## baddeleyite (ZrO$_{2}$), $\mathrm{La_{Zr}}$, charge +1, spin 1, about C1 symmetry, nucleus: Zr with 7 O at 2.05 to 2.21 Å, 2.05 Å from the atom with the most spin
DFT-HSE06 results
remark: a lower, rearranged state exists; the isotropic part is numerically unsure by about 3 MHz; the isotropic part lacks core polarization
smallest-magnitude principal value of the ⁹¹Zr hyperfine tensor: 6.16 MHz
⁹¹Zr principal hyperfine coupling constant of intermediate magnitude: 7.21 MHz
⁹¹Zr principal hyperfine coupling constant of largest magnitude: 7.31 MHz